r2SCAN meta-GGA predicts that a C vacancy near the interface of SiO2 on 4H-SiC(11-20) (0.8 Å into the 4H-SiC from interface 2, at a site bonded to 1 O + 3 Si) (remark: one site in one model; the defect moves or rebonds away from this site; includes a wider rearrangement of the stack; the same calculation in HSE06 missed its lab check) has a (+2/0) charge transition level above the VBM of 4H-SiC of 1.77 eV.